Simulation summary

The (010) surface of LaO2 in Amm2 (7.4 Å film) was studied in HISS, where its E_vac − E_VBM equals 5.39 eV.
the cesium strontium bromide (11-20) surface in R3c (8.4 Å thin film) was studied in PBEsol+D3(BJ), where its E_vac − E_VBM equals 6.34 eV.
Within r²SCAN, the O2TeU2 (101) surface in I4/mmm (3.7 Å thin film) is found to have an E_vac − E_VBM of 2.23 eV.
The (010) face of lithium manganese fluoride (LiMnF4) in P21/c (11.6 Å thin film) was studied in r2SCAN+rVV10, where its E_vac − E_VBM equals 7.34 eV.
Within GAM, the AsPSr2Zn (100) surface in Cmc21 (8.4 Å thin film) is found to have an E_vac − E_VBM of 3.12 eV.
The (100) face of cadmium mercury telluride (Cd2HgTe3) in Cmc21 (13.8 Å thin film) was studied in PBEsol, where its E_vac − E_VBM equals 5.14 eV.
The (001) surface of MgSnGe2O6 in C2/c (5.4 Å film) was studied in HISS, where its E_vac − E_VBM equals 7.37 eV.
Within HSE03, a sheet of YTeBr in Pmmn (1 layer) is found to have an E_vac − E_VBM of 5.86 eV.
the Cl2N2O4PdRb2 (100) surface in Cmce (7.6 Å thin film) was studied in HISS, where its E_vac − E_VBM equals 6.99 eV.
the tin(II) sulfide (001) surface in P212121 (19.4 Å thin film) was studied in r²SCAN (remark: doubtful: the cells may differ in a second way, such as a distortion that only some of them made, so their differences needn't come from the stated change), where its E_vac − E_VBM equals 4.44 eV. In the lab, SnS (Pnma) shows an ionisation energy of 4.71 eV (single crystal, 300 K, XPS).
Within PBEsol, the (010) face of copper tin bismuth telluride (CuSnBiTe3) in P21/m (4.2 Å thin film) is found to have an E_vac − E_VBM of 4.73 eV.
Within N12, the (11-20) surface of InAl3PAs3 in P3m1 (8.1 Å film) is found to have an E_vac − E_VBM of 5.12 eV.